Computed values

orthorhombic Pd2 Si3 Y3 [Cmcm] (r2SCAN structure, axes a < b < c) was studied in r2SCAN + Boltzmann transport with a constant mean free path (remark: this method missed its lab check; so anisotropic that a polycrystal's value can lie far from the mean), where its ordinary R$_H$ (B ∥ a, B → 0, 295 K) equals -3.67 ×10⁻¹⁰ m³/C, its initial slope dρ_H/dB of the ordinary Hall resistivity for B ∥ b at 295 K (negative if electron-like) equals 7.52 ×10⁻¹⁰ m³/C, its low-field ordinary R$_H$ (295 K, H ∥ c) equals 8.62 ×10⁻¹⁰ m³/C and its directionally averaged low-field Hall coefficient R$_0$ at T = 295 K equals 4.16 ×10⁻¹⁰ m³/C.
CoSn-type NiIn (r2SCAN structure) was studied in r2SCAN + Boltzmann transport with a constant mean free path (remark: this method missed its lab check; so anisotropic that a polycrystal's value can lie far from the mean), where its ordinary R$_H$ (B ∥ a, B → 0, 295 K) equals 1.28 ×10⁻¹⁰ m³/C, its low-field ordinary R$_H$ (295 K, H ∥ c) equals -15.0 ×10⁻¹⁰ m³/C and its directionally averaged low-field Hall coefficient R$_0$ at T = 295 K equals -4.17 ×10⁻¹⁰ m³/C.
B20 PdGa (r2SCAN structure) was studied in LAK + Boltzmann transport with a constant relaxation time (remark: the same calculation in r2SCAN missed its lab check on Hall coefficients for a constant mean free path), where its low-field Hall coefficient R$_0$ at T = 295 K equals 2.86 ×10⁻¹⁰ m³/C.
Ti2Sn3 [Cmce] (r2SCAN structure, axes a < c < b) was studied in LAK + Boltzmann transport with a constant relaxation time (remark: the same calculation in r2SCAN missed its lab check on Hall coefficients for a constant mean free path; the mean Hall coefficient's sign depends on the scattering that is assumed; so anisotropic that a polycrystal's value can lie far from the mean), where its ordinary R$_H$ (B ∥ a, B → 0, 295 K) equals -2.57 ×10⁻¹⁰ m³/C, its initial slope dρ_H/dB of the ordinary Hall resistivity for B ∥ b at 295 K (negative if electron-like) equals -2.25 ×10⁻¹⁰ m³/C, its low-field ordinary R$_H$ (295 K, H ∥ c) equals -14.3 ×10⁻¹⁰ m³/C and its directionally averaged low-field Hall coefficient R$_0$ at T = 295 K equals -6.36 ×10⁻¹⁰ m³/C.
trigonal Br2 La2 P1 [P$\bar{3}$m1] (r2SCAN structure) was studied in r2SCAN+SOC + Boltzmann transport with a constant mean free path (remark: the same calculation in r2SCAN missed its lab check; without dispersion, so weakly bound layers or chains may lie too far apart; so anisotropic that a polycrystal's value can lie far from the mean; numerically unsure, as it hardly conducts in one direction), where its ordinary R$_H$ (B ∥ a, B → 0, 295 K) equals -4.61 ×10⁻¹⁰ m³/C, its low-field ordinary R$_H$ (295 K, H ∥ c) equals -9.09 ×10⁻¹⁰ m³/C and its directionally averaged low-field Hall coefficient R$_0$ at T = 295 K equals -6.10 ×10⁻¹⁰ m³/C.
rhombohedral Be3 Ta1 [R$\bar{3}$m] (r2SCAN structure) was studied in r2SCAN + Boltzmann transport with a constant mean free path (remark: this method missed its lab check; the mean Hall coefficient's sign depends on the scattering that is assumed; the bands' parts of the mean Hall coefficient nearly cancel, so unequal scattering could change even its sign), where its ordinary R$_H$ (B ∥ a, B → 0, 295 K) equals -0.453 ×10⁻¹⁰ m³/C, its low-field ordinary R$_H$ (295 K, H ∥ c) equals -2.03 ×10⁻¹⁰ m³/C and its directionally averaged low-field Hall coefficient R$_0$ at T = 295 K equals -0.978 ×10⁻¹⁰ m³/C.
Within HSE06 + Boltzmann transport with a constant relaxation time, orthorhombic B4 Mg1 Os3 [Cmcm] (r2SCAN structure, axes a < c < b) (remark: the same calculation in r2SCAN missed its lab check on Hall coefficients for a constant mean free path; so anisotropic that a polycrystal's value can lie far from the mean) is found to have an ordinary R$_H$ (B ∥ a, B → 0, 295 K) of -2.25 ×10⁻¹⁰ m³/C, an initial slope dρ_H/dB of the ordinary Hall resistivity for B ∥ b at 295 K (negative if electron-like) of 1.75 ×10⁻¹⁰ m³/C, a low-field ordinary R$_H$ (295 K, H ∥ c) of -2.88 ×10⁻¹⁰ m³/C and a directionally averaged low-field Hall coefficient R$_0$ at T = 295 K of -1.13 ×10⁻¹⁰ m³/C.
Within r2SCAN+SOC + Boltzmann transport with a constant relaxation time, hexagonal Ga3 Hf3 Nb2 [P6$_3$/mcm] (r2SCAN structure) (remark: the same calculation in r2SCAN missed its lab check on Hall coefficients for a constant mean free path; a component's sign depends on the scattering that is assumed) is found to have an ordinary R$_H$ (B ∥ a, B → 0, 295 K) of -4.22 ×10⁻¹⁰ m³/C, a low-field ordinary R$_H$ (295 K, H ∥ c) of 4.52 ×10⁻¹⁰ m³/C and a directionally averaged low-field Hall coefficient R$_0$ at T = 295 K of -1.30 ×10⁻¹⁰ m³/C.
Within LAK + Boltzmann transport with a constant mean free path, orthorhombic Ir2 Si1 [Pnma] (r2SCAN structure, axes b < a < c) (remark: the same calculation in r2SCAN missed its lab check; a component's sign depends on the scattering that is assumed) is found to have an ordinary R$_H$ (B ∥ a, B → 0, 295 K) of 2.32 ×10⁻¹⁰ m³/C, an initial slope dρ_H/dB of the ordinary Hall resistivity for B ∥ b at 295 K (negative if electron-like) of -0.547 ×10⁻¹⁰ m³/C, a low-field ordinary R$_H$ (295 K, H ∥ c) of -1.04 ×10⁻¹⁰ m³/C and a directionally averaged low-field Hall coefficient R$_0$ at T = 295 K of 0.242 ×10⁻¹⁰ m³/C.
Within HSE06 + Boltzmann transport with a constant mean free path, rhombohedral Ag3 B1 O3 [R32] (r2SCAN structure) (remark: the same calculation in r2SCAN missed its lab check; its Fermi surface is small, so slight doping could change this greatly; the lattice has imaginary phonons at 295 K in one or more functionals; a component's sign depends on the scattering that is assumed) is found to have an ordinary R$_H$ (B ∥ a, B → 0, 295 K) of -819 ×10⁻¹⁰ m³/C, a low-field ordinary R$_H$ (295 K, H ∥ c) of -2120 ×10⁻¹⁰ m³/C and a directionally averaged low-field Hall coefficient R$_0$ at T = 295 K of -1250 ×10⁻¹⁰ m³/C.
Within LAK + Boltzmann transport with a constant relaxation time, MgHg2 [I4/mmm] (r2SCAN structure) (remark: the same calculation in r2SCAN missed its lab check on Hall coefficients for a constant mean free path; a component's sign depends on the scattering that is assumed) is found to have an ordinary R$_H$ (B ∥ a, B → 0, 295 K) of -1.44 ×10⁻¹⁰ m³/C, a low-field ordinary R$_H$ (295 K, H ∥ c) of -2.39 ×10⁻¹⁰ m³/C and a directionally averaged low-field Hall coefficient R$_0$ at T = 295 K of -1.76 ×10⁻¹⁰ m³/C.
Within r2SCAN+SOC + Boltzmann transport with a constant mean free path, cubic Ir1 La1 Si1 [P2$_1$3] (r2SCAN structure) (remark: the same calculation in r2SCAN missed its lab check) is found to have a low-field Hall coefficient R$_0$ at T = 295 K of 8.36 ×10⁻¹⁰ m³/C.
Within LAK + Boltzmann transport with a constant relaxation time, hexagonal In2 Sr1 [P6$_3$/mmc] (r2SCAN structure) (remark: the same calculation in r2SCAN missed its lab check on Hall coefficients for a constant mean free path; the mean Hall coefficient's sign depends on the scattering that is assumed; may not be converged; so anisotropic that a polycrystal's value can lie far from the mean) is found to have an ordinary R$_H$ (B ∥ a, B → 0, 295 K) of 128 ×10⁻¹⁰ m³/C, a low-field ordinary R$_H$ (295 K, H ∥ c) of 55.9 ×10⁻¹⁰ m³/C and a directionally averaged low-field Hall coefficient R$_0$ at T = 295 K of 104 ×10⁻¹⁰ m³/C.
Within r2SCAN+SOC + Boltzmann transport with a constant mean free path, antiperovskite Sc$_3$SnC (r2SCAN structure) (remark: the same calculation in r2SCAN missed its lab check) is found to have a low-field Hall coefficient R$_0$ at T = 295 K of -3.87 ×10⁻¹⁰ m³/C.
Within LAK + Boltzmann transport with a constant relaxation time, hexagonal B1 Lu1 Ni4 [P6/mmm] (r2SCAN structure) (remark: the same calculation in r2SCAN missed its lab check on Hall coefficients for a constant mean free path; a component's sign depends on the scattering that is assumed; so anisotropic that a polycrystal's value can lie far from the mean) is found to have an ordinary R$_H$ (B ∥ a, B → 0, 295 K) of 1.71 ×10⁻¹⁰ m³/C, a low-field ordinary R$_H$ (295 K, H ∥ c) of 2.53 ×10⁻¹⁰ m³/C and a directionally averaged low-field Hall coefficient R$_0$ at T = 295 K of 1.99 ×10⁻¹⁰ m³/C.
Within HSE06 + Boltzmann transport with a constant relaxation time, hexagonal Pb1 Pd1 Y1 [P$\bar{6}$2m] (r2SCAN structure) (remark: the same calculation in r2SCAN missed its lab check on Hall coefficients for a constant mean free path; so anisotropic that a polycrystal's value can lie far from the mean) is found to have an ordinary R$_H$ (B ∥ a, B → 0, 295 K) of -0.985 ×10⁻¹⁰ m³/C, a low-field ordinary R$_H$ (295 K, H ∥ c) of 23.9 ×10⁻¹⁰ m³/C and a directionally averaged low-field Hall coefficient R$_0$ at T = 295 K of 7.31 ×10⁻¹⁰ m³/C.
Within r2SCAN + Boltzmann transport with a constant mean free path, α-AuSe (r2SCAN structure, axes b < c < a) (remark: this method missed its lab check; without dispersion, so weakly bound layers or chains may lie too far apart; a component's sign depends on the scattering that is assumed; the bands' parts of the mean Hall coefficient nearly cancel, so unequal scattering could change even its sign; so anisotropic that a polycrystal's value can lie far from the mean; numerically unsure, as it hardly conducts in one direction) is found to have a directionally averaged low-field Hall coefficient R$_0$ at T = 295 K of -9.98 ×10⁻¹⁰ m³/C.
Within PBEsol + Boltzmann transport with a constant mean free path, tetragonal La3 N6 V2 [I4/mmm] (r2SCAN structure) (remark: the same calculation in r2SCAN missed its lab check; so anisotropic that a polycrystal's value can lie far from the mean) is found to have an ordinary R$_H$ (B ∥ a, B → 0, 295 K) of -18.1 ×10⁻¹⁰ m³/C, a low-field ordinary R$_H$ (295 K, H ∥ c) of -4.67 ×10⁻¹⁰ m³/C and a directionally averaged low-field Hall coefficient R$_0$ at T = 295 K of -13.6 ×10⁻¹⁰ m³/C.
hexagonal As1 Pt1 Sr1 [P6$_3$/mmc] (r2SCAN structure) was studied in HSE06 + Boltzmann transport with a constant relaxation time (remark: the same calculation in r2SCAN missed its lab check on Hall coefficients for a constant mean free path; so anisotropic that a polycrystal's value can lie far from the mean), where its ordinary R$_H$ (B ∥ a, B → 0, 295 K) equals 2.68 ×10⁻¹⁰ m³/C, its low-field ordinary R$_H$ (295 K, H ∥ c) equals 5.07 ×10⁻¹⁰ m³/C and its directionally averaged low-field Hall coefficient R$_0$ at T = 295 K equals 3.48 ×10⁻¹⁰ m³/C.
Within RPBE + Boltzmann transport with electron-phonon scattering, B2 ScRu (remark: the same calculation in r2SCAN missed its lab check on Hall coefficients for a constant mean free path) is found to have a low-field Hall coefficient R$_0$ at T = 295 K of 0.877 ×10⁻¹⁰ m³/C and a Hall mobility limited by electron-phonon scattering at T = 295 K of 10 cm2/V·s.
orthorhombic Ba1 In2 Rh1 [Cmcm] (r2SCAN structure, axes a < c < b) was studied in r2SCAN+SOC + Boltzmann transport with a constant mean free path (remark: the same calculation in r2SCAN missed its lab check), where its ordinary R$_H$ (B ∥ a, B → 0, 295 K) equals -3.23 ×10⁻¹⁰ m³/C, its initial slope dρ_H/dB of the ordinary Hall resistivity for B ∥ b at 295 K (negative if electron-like) equals 3.17 ×10⁻¹⁰ m³/C, its low-field ordinary R$_H$ (295 K, H ∥ c) equals 2.77 ×10⁻¹⁰ m³/C and its directionally averaged low-field Hall coefficient R$_0$ at T = 295 K equals 0.905 ×10⁻¹⁰ m³/C.
orthorhombic Au1 In2 Na1 [Cmcm] (r2SCAN structure, axes a < c < b) was studied in PBEsol + Boltzmann transport with a constant mean free path (remark: the same calculation in r2SCAN missed its lab check; the mean Hall coefficient's sign depends on the scattering that is assumed), where its ordinary R$_H$ (B ∥ a, B → 0, 295 K) equals -1.54 ×10⁻¹⁰ m³/C, its initial slope dρ_H/dB of the ordinary Hall resistivity for B ∥ b at 295 K (negative if electron-like) equals 1.95 ×10⁻¹⁰ m³/C, its low-field ordinary R$_H$ (295 K, H ∥ c) equals 1.57 ×10⁻¹⁰ m³/C and its directionally averaged low-field Hall coefficient R$_0$ at T = 295 K equals 0.661 ×10⁻¹⁰ m³/C.
Within r2SCAN + Boltzmann transport with a constant mean free path, tetragonal As2 Ni4 Y1 [P4$_2$/mnm] (r2SCAN structure) (remark: this method missed its lab check; a component's sign depends on the scattering that is assumed; the bands' parts of the mean Hall coefficient nearly cancel, so unequal scattering could change even its sign) is found to have an ordinary R$_H$ (B ∥ a, B → 0, 295 K) of -1.07 ×10⁻¹⁰ m³/C, a low-field ordinary R$_H$ (295 K, H ∥ c) of 2.72 ×10⁻¹⁰ m³/C and a directionally averaged low-field Hall coefficient R$_0$ at T = 295 K of 0.195 ×10⁻¹⁰ m³/C.
hexagonal B2 Co3 Hf1 [P6/mmm] (r2SCAN structure) was studied in r2SCAN+SOC + Boltzmann transport with a constant relaxation time (remark: the same calculation in r2SCAN missed its lab check on Hall coefficients for a constant mean free path; the lattice has imaginary phonons at 295 K in one or more functionals; so anisotropic that a polycrystal's value can lie far from the mean), where its ordinary R$_H$ (B ∥ a, B → 0, 295 K) equals 1.11 ×10⁻¹⁰ m³/C, its low-field ordinary R$_H$ (295 K, H ∥ c) equals -1.66 ×10⁻¹⁰ m³/C and its directionally averaged low-field Hall coefficient R$_0$ at T = 295 K equals 0.189 ×10⁻¹⁰ m³/C.
cubic Cd1 Cu2 Zr1 [Fm$\bar{3}$m] (r2SCAN structure) was studied in HSE06 + Boltzmann transport with a constant relaxation time (remark: the same calculation in r2SCAN missed its lab check on Hall coefficients for a constant mean free path), where its low-field Hall coefficient R$_0$ at T = 295 K equals 1.18 ×10⁻¹⁰ m³/C.
Ni2SbTe2 [P63/mmc] (r2SCAN structure) was studied in r2SCAN+SOC + Boltzmann transport with a constant relaxation time (remark: the same calculation in r2SCAN missed its lab check on Hall coefficients for a constant mean free path; without dispersion, so weakly bound layers or chains may lie too far apart; a component's sign depends on the scattering that is assumed; so anisotropic that a polycrystal's value can lie far from the mean), where its ordinary R$_H$ (B ∥ a, B → 0, 295 K) equals 0.711 ×10⁻¹⁰ m³/C, its low-field ordinary R$_H$ (295 K, H ∥ c) equals 5.76 ×10⁻¹⁰ m³/C and its directionally averaged low-field Hall coefficient R$_0$ at T = 295 K equals 2.40 ×10⁻¹⁰ m³/C.
Within r2SCAN+SOC + Boltzmann transport with a constant mean free path, orthorhombic B3 Nb2 [Cmcm] (r2SCAN structure, axes c < a < b) (remark: the same calculation in r2SCAN missed its lab check) is found to have an ordinary R$_H$ (B ∥ a, B → 0, 295 K) of -0.529 ×10⁻¹⁰ m³/C, an initial slope dρ_H/dB of the ordinary Hall resistivity for B ∥ b at 295 K (negative if electron-like) of -0.094 ×10⁻¹⁰ m³/C, a low-field ordinary R$_H$ (295 K, H ∥ c) of -0.725 ×10⁻¹⁰ m³/C and a directionally averaged low-field Hall coefficient R$_0$ at T = 295 K of -0.449 ×10⁻¹⁰ m³/C.
orthorhombic Ba2 Cu3 P4 [Ibam] (r2SCAN structure, axes c < a < b) was studied in LAK + Boltzmann transport with a constant mean free path (remark: the same calculation in r2SCAN missed its lab check), where its ordinary R$_H$ (B ∥ a, B → 0, 295 K) equals 8.74 ×10⁻¹⁰ m³/C, its initial slope dρ_H/dB of the ordinary Hall resistivity for B ∥ b at 295 K (negative if electron-like) equals 9.97 ×10⁻¹⁰ m³/C, its low-field ordinary R$_H$ (295 K, H ∥ c) equals 11.4 ×10⁻¹⁰ m³/C and its directionally averaged low-field Hall coefficient R$_0$ at T = 295 K equals 10.0 ×10⁻¹⁰ m³/C.
AuBe5 [F-43m] (r2SCAN structure) was studied in HSE06 + Boltzmann transport with a constant relaxation time (remark: the same calculation in r2SCAN missed its lab check on Hall coefficients for a constant mean free path), where its low-field Hall coefficient R$_0$ at T = 295 K equals -1.19 ×10⁻¹⁰ m³/C.
Within r2SCAN + Boltzmann transport with a constant relaxation time, L11 AgSbTe$_2$ (r2SCAN structure) (remark: this method missed its lab check on Hall coefficients for a constant mean free path; without dispersion, so weakly bound layers or chains may lie too far apart; the lattice has imaginary phonons at 295 K in one or more functionals; the mean Hall coefficient's sign depends on the scattering that is assumed) is found to have an ordinary R$_H$ (B ∥ a, B → 0, 295 K) of -20.5 ×10⁻¹⁰ m³/C, a low-field ordinary R$_H$ (295 K, H ∥ c) of -12.5 ×10⁻¹⁰ m³/C and a directionally averaged low-field Hall coefficient R$_0$ at T = 295 K of -17.8 ×10⁻¹⁰ m³/C.
Within HSE06 + Boltzmann transport with a constant mean free path, rock-salt ZrC [Fm-3m] (r2SCAN structure) (remark: the same calculation in r2SCAN missed its lab check; the mean Hall coefficient's sign depends on the scattering that is assumed) is found to have a low-field Hall coefficient R$_0$ at T = 295 K of -6.96 ×10⁻¹⁰ m³/C.
Within LAK + Boltzmann transport with a constant mean free path, cubic Al4 Pt13 Y6 [Im$\bar{3}$m] (r2SCAN structure) (remark: the same calculation in r2SCAN missed its lab check) is found to have a low-field Hall coefficient R$_0$ at T = 295 K of 4.45 ×10⁻¹⁰ m³/C.